Calculated properties

BEEF-vdW on rescaled rev-vdW-DF2 geometries predicts that the Ag_Ti defect 3.1 Å beneath the Si/Ti-terminated (210) surface of TiSi (axes b < c < a) (remark: the same calculation in rev-vdW-DF2 missed its lab check on pure metals) has an E_f(Ag_Ti) with respect to solid Ag and Ti of 3.12 eV and a ΔE_seg (this site minus the equivalent site at 5.1 Å depth) of -0.27 eV.

r2SCAN+rVV10 on rescaled rev-vdW-DF2 geometries predicts that one substitutional indium atom on the molybdenum sublattice 2.4 Å below the hexagonal MoSi2(10-11) surface terminated by silicon (remark: the same calculation in rev-vdW-DF2 missed its lab check on pure metals; metastable, as a structure with a displaced host atom lies over 1 eV lower) has an In-on-Mo defect formation energy E_f (chemical potentials: gas-phase InH3 − 3/2 H2 for In, elemental solid for Mo) of 2.16 eV and a ΔE_seg (this site minus the equivalent site at 4.6 Å depth) of -0.63 eV.

BEEF-vdW on rescaled rev-vdW-DF2 geometries gives substitutional Ni at a site 3.0 Å below the Mo(100) surface (remark: the same calculation in rev-vdW-DF2 missed its lab check on pure metals) a ΔE_subst with ferromagnetic Ni(s) as source and Mo(s) as sink of 0.88 eV.

BEEF-vdW on rescaled rev-vdW-DF2 geometries predicts that a single W_N substitution 4.3 Å below the (100) surface of TiN (structural relaxation displaces tungsten from the site) (remark: the same calculation in rev-vdW-DF2 missed its lab check on pure metals) has an energy to substitute W for N, with W from W(s) and N released as gaseous NH3 minus 3/2 H2 of 10.62 eV.

r2SCAN+rVV10 on rescaled rev-vdW-DF2 geometries predicts that Mo in place of one Ni atom 1.4 Å below the Al-terminated NiAl(100) surface (remark: the same calculation in rev-vdW-DF2 missed its lab check on pure metals; the clean slab may be magnetic) has a ΔE for host + Mo(s) → host with Mo replacing one Ni + Ni(s, ferromagnetic) of 1.22 eV.

r2SCAN+rVV10 on rescaled rev-vdW-DF2 geometries gives Ni at one outermost-plane Si site of the Si-terminated C49-TiSi2(021) slab (cell axes a < c < b, Ni moves off the lattice site on relaxation) (remark: the same calculation in rev-vdW-DF2 missed its lab check on pure metals; the real surface would probably be partly covered by its own adatoms) a ΔE_subst with ferromagnetic Ni(s) as source and Si(s) as sink of 0.68 eV.